First-principles data

Crystal	Symmetry	System	Method	Strain normal to the (0001) plane [%]
AgCrTe2	R3m	+1% biaxial strain in the (0001) plane	GGA-PBE	-0.940
MgCd5S3Se3	P3m1	-0.5% biaxial strain in the (0001) plane	GGA-PBE	0.425
CsF2Na	R-3m, no. 166	biaxial ε∥ = +1.5%, (0001) plane	GGA-PBE	-1.036
hexagonal InGaO3	P63/mmc	-2% biaxial strain in the (0001) plane	GGA-PBEsol	1.889